Simulation summary

Crystal & Space group & Method & C46 [GPa] \\
\hline
Fe$_2$P$_3$S & Pm & r2SCAN & -1.5 \\